Calculated properties

1. a-In–Ga–Zn–O with cation ratio In:Ga:Zn = 3:1:1, O atom (bonded to 2 In and 2 Zn; 2.97 Å from the defect) at an O vacancy with one H 2.2 Å away (charge -1; as H on metal; the missing O was bonded to 2 In and 1 Zn; the metals nearest to the vacant site are In at 1.6 Å, Zn at 1.7 Å, In at 2.4 Å, Ga at 3.3 Å and In at 3.5 Å): r2SCAN (remark: such values missed their lab check; a learned potential made the glass; it may ionize in a larger cell; metals trap two of the electrons, and in HSE06 such forms are almost never as stable as charge +1) oxygen-17 quadrupolar coupling C_Q 2.65 MHz, EFG tensor asymmetry 0.79
2. reaction 2 [RuF5]2(g) + 16 SiH3Cl(g) → Ru4Si3(s) + 5 SiF4(g) + 8 SiCl2(g) + 24 H2(g): r2SCAN+rVV10//rev-vdW-DF2 (remark: this method missed its lab check, putting depositions too far uphill) electronic energy change of the reaction, ΔE -30.67 eV
3. amorphous In-Ga-Zn oxide (In:Ga:Zn = 5:1:3), O atom (bonded to 2 In and 2 Zn; 3.41 Å from the defect) at an O vacancy holding one H (charge -1; as H on metal; the missing O was bonded to 2 In and 2 Zn; nearest metals In at 1.6 Å, In at 2.0 Å, Zn at 2.1 Å, Zn at 3.2 Å and Zn at 3.5 Å): r2SCAN (remark: such values missed their lab check; a learned potential made the glass; metals trap two of the electrons, and in HSE06 such forms are almost never as stable as charge +1) oxygen-17 quadrupolar coupling C_Q 2.67 MHz, EFG tensor asymmetry 0.07
4. Cu(111) (clean surface), N atom (bonded to H and 2 C, and to Cu of the surface) of intact adsorbed HNEt2, coverage 1.14 per nm²: RPBE ΔSCF on r2SCAN+rVV10 geometries (remark: its lab check passed, but had no case like this) N 1s core-level binding energy (CLBE, Fermi-level reference, aligned to one measured peak) 399.58 eV
5. amorphous Ga-Zn oxide (Ga:Zn = 1:1), O atom (bonded to 4 Zn at 1.90 to 1.98 Å), defect-free, quenched sample 4: r2SCAN with semicore states (remark: such values missed their lab check; a learned potential made the glass) oxygen-17 quadrupolar coupling C_Q -1.34 MHz
6. SiO2 (amorphous, 4.1 surface OH per nm²), F atom (in F3Nb; bonded to Nb; one of 3 alike) of the adsorbed product of the step O-H* + O-NbF4* → (O)2NbF3* + HF (earlier: NbF5 monomer binds at O-H and loses F as HF), coverage 0.69 per nm²: HSE06 ΔSCF on r2SCAN+rVV10 geometries (remark: not checked against measurements; one small patch, and a learned potential made the glass; the surface is metastable, as it has a lower form; the product may have lower forms) E_B(F 1s) minus mean E_B of the 5 F bonded to Nb in gaseous NbF5 -1.90 eV
7. interstitial O near the interface of amorphous SiO2 on amorphous InGaZnO4 (model 2), 5.2 Å into the amorphous InGaZnO4 from interface 2, bonded to 1 O at charge +2, bonded to 1 Si + 2 Zn at charge -2: HSE06 (remark: one site in one model; a metastable level; its depth differs with its charge; this method missed its lab check; includes rebonding) energy of the vertical -1 → -2 charge transition level measured from the valence band edge of amorphous InGaZnO4 3.54 eV, relaxation energy after the vertical transition from charge -1 to -2 2.11 eV, ΔQ = (Σ m_i ΔR_i²)^½ between charge states -1 and -2 16.2 amu^½ Å
8. gas-phase conversion of MoO2Cl2 to MoO2(CH3CH2O)Cl via protonolysis by CH3CH2OH with release of HCl: ωB97M-V//ωB97X-D3(BJ) Eckart tunneling coefficient of the highest-lying transition state at 100 °C 1.4, Eckart tunneling coefficient of the highest-lying transition state at 200 °C 1.2, Eckart tunneling coefficient of the highest-lying transition state at 300 °C 1.2, Eckart tunneling coefficient of the highest-lying transition state at 400 °C 1.1
9. InGaZnO4 (indium gallium zinc oxide) (space group No. 10), F–Al defect pair (F_i–Al_Ga), with its cations ordered, net spin 3 μB at charge +2 and 2 μB at charge +1: HISS (remark: the same atoms are lower as another defect; such values missed their lab check) E_em for electron capture at q = +2 (vertical, if radiative) 1.93 eV, vertical optical ionization energy, hole to the valence band, initial charge state +2 2.12 eV
10. Ni2Al3 (space group P-3m1), N trapped at a vacancy of Ni, N next to 4 Al, including the vacancy's formation, N taken from NH3 with release of H2, removed Ni referred to the pure element: PBEsol on rescaled r2SCAN geometries (remark: not checked against measurements) solution energy without ZPE correction 2.72 eV, zero-point-corrected dissolution energy (zero-point term from r²SCAN) 2.30 eV
11. dimerized Si(100) (2×1) with a monolayer of F, one on each dimer atom, surface F atom (bonded to Si of the adsorbate; level with the adsorbate-free surface's top heavy atom) beside reacted SiH2I2 (split into FH2ISi (with F from the slab, with no bond to the surface) and I (on Si)), coverage 0.85 per nm²: PBEsol ΔSCF on r2SCAN+rVV10 geometries (remark: its lab check passed, but had no case like this; other products may be lower) F 1s binding energy (referenced to the vacuum level of the adsorbate-free surface, calibrated to one measured line) 691.93 eV
12. clean InN(000-1) with a 2×2 In-adatom reconstruction, reaction Ga(CH3)3(g) → Ga(CH3)2* + CH3* (dissociative adsorption; Ga(CH3)2 goes to the N rest atom and CH3 to the In adatom) at an adatom and the nearest rest atom (bare In and bare N), 1.30 nm² cell: r2SCAN+rVV10 R(Ga-N) in the transition-state geometry, new bond 1.96 Å, R(C-In) in the transition-state geometry, new bond 2.54 Å, transition-state interatomic distance of the Ga–C bond broken in the reaction 2.13 Å, lower-bound estimate of the transition structure's imaginary frequency 129 cm⁻¹
13. diffusion of the interstitial H along the coincidence interface of tetragonal MoSi2(110) with Ti-terminated TiN(111), matched at 4:9 surface cells, rotated by 0.1°, TiN strained by 0.9% and 0.6%: r2SCAN (remark: this method missed its lab check; an idealized interface) ΔE_m ([-111]) 1.06 eV, in-plane diffusion barrier ⊥ [-111] 1.06 eV, lowest activation energy for migration along the boundary minus that in the bulk 0.70 eV, migration barrier in the easiest direction minus the bulk's, plus the segregation energy -0.65 eV
14. α-Al2O3 (space group No. 167), Hf–Cl defect pair (HfAl–ClO), charge +1, spin 1/2, about C1 symmetry, nucleus: Cl with 3 Al at 2.13 to 2.27 Å and 1 Hf at 2.37 Å, part of the defect, 2.37 Å from the atom with the most spin: HSE06 (remark: the isotropic part lacks core polarization; in a test radical the isotropic part was over 25% off the all-electron value) ³⁵Cl A-tensor eigenvalue with the smallest absolute value -1.07 MHz, intermediate-magnitude principal value of the ³⁵Cl hyperfine tensor 1.75 MHz, ³⁵Cl A-tensor eigenvalue with the largest absolute value -3.68 MHz
15. (10-10) LaCl3, reaction La(CH3COO)* + Cl* + CH3COOH(g) → La(CH3COO)2* + HCl(g) at a top La atom (originally bonded to 8 Cl), 1.96 nm² cell: HSE06-D3(BJ)//r2SCAN+rVV10 (remark: not checked against measurements) ligand-uptake reaction energy -0.07 eV
16. wurtzite BeO (space group P63mc), Nb on Be's site: HSE06 (remark: less sure for a partly filled d or f shell; the host's gap may be too narrow) (+3/+2) thermodynamic transition level above the valence band edge 2.47 eV, (+3/+2) thermodynamic transition level below the conduction band edge 7.10 eV, (+2/+1) thermodynamic transition level above the valence band edge 3.66 eV, (+2/+1) thermodynamic transition level below the conduction band edge 5.91 eV, (+1/0) thermodynamic transition level above the valence band edge 6.35 eV, (+1/0) thermodynamic transition level below the conduction band edge 3.21 eV
17. bare anatase TiO2(001) surface, etch step CF3I(g) → CF3 (on 1 O and 1 Ti) + I (on 1 Ti), with the surface's Ti-O parted (CF3I breaking its C-I bond), 1.28 nm² cell: ωB97M-V//r2SCAN+rVV10 (remark: not checked against measurements; the surface is metastable, as it has a lower form) activation barrier relative to the adsorbed state 2.14 eV, TS energy relative to separated reactants 1.36 eV, reverse activation energy 3.99 eV
18. β-Ga2O3, substitutional Pb impurity at the Ga site (PbGa), on the Ga site with 6 O neighbours at a mean 2.00 Å, net spin 0 μB at charge +1 and 1 μB at charge 0: DD-r2SCAN (remark: one charge is never the lowest (negative U); such values missed their lab check) relaxation energy in charge state +1, from the equilibrium geometry of charge state 0 1.36 eV, Huang–Rhys factor S for relaxation in charge state +1 from the geometry of charge state 0 30, energy of the effective phonon mode at charge +1, 1D configuration coordinate for the +1/0 transition 41 meV, energy of the effective phonon mode at charge 0, 1D configuration coordinate for the +1/0 transition 36 meV
19. RuSi (space group Pm-3m), K on Si's site: optB86b-vdW on r2SCAN geometries (remark: not checked against measurements; may not be converged with the cell's size) heat of solution of potassium (references: bulk K and bulk Si) 4.39 eV
20. outward transport of fluorine atoms at the Mo3Si (110) facet terminated by silicon, the most weakly bound atom of an adsorbed layer of 10.3 F atoms/nm² (7 per cell), with the others left on the surface, from its most stable site up to 2.15 Å deep to that on the surface: r2SCAN+rVV10 on rescaled rev-vdW-DF2 geometries (remark: not checked against measurements; the saddle leads to a state with another adatom moved) energy barrier for the entire pathway, neglecting zero-point vibrational energy 0.24 eV
21. hydroxylated wurtzite ZnO(0001), with 5.6 bridging OH per nm², C atom (bonded to H and 2 C; one of 3 alike) of intact adsorbed pyridine, coverage 0.92 per nm²: r2SCAN ΔSCF on r2SCAN+rVV10 geometries (remark: not checked against measurements; the slab has an unscreened polarization field; a bond of the surface opens; less sure, as electrons probably drifted into a level that the hole pulls down) C 1s core-level shift with respect to C with H and 2 C neighbors in free pyridine, mean over 3 such atoms -1.31 eV, final-state (screening) part of the C 1s shift (relative to C bonded to H and 2 C in gaseous pyridine, a mean over 3 such atoms) -1.43 eV
22. reaction Hf(HCl)Cp2NCl* → HfCp2NCl* + HCl* on Hf/N-terminated HfN(100): RPBE//rev-vdW-DF2 (remark: a reactant or product has no intact minimum; the top lies below the separated reactants or products) transition-state energy relative to the adsorbed reactant -0.04 eV
23. gaseous ZnH(OEt), name: ethoxohydridozinc: binary-encounter-Bethe (BEB) theory on G0W0 levels//ωB97X-D3(BJ) (remark: not checked against measurements) electron-impact TICS at 10 eV 0.0170 Å², electron-impact TICS at 12 eV 0.356 Å², electron-impact TICS at 15 eV 1.35 Å², electron-impact TICS at 20 eV 3.52 Å², electron-impact TICS at 30 eV 6.85 Å², electron-impact TICS at 50 eV 9.86 Å²
24. Sn_2 on F-terminated TiN(111), F filling every site of the next N layer, lowest form found, unreacted with the surface: PBEsol (remark: the same calculation in r2SCAN+rVV10 missed its lab check; the program warned about an electronic state; an idealized termination) average binding energy per atom of the supported cluster, free-atom reference (positive = bound) 1.46 eV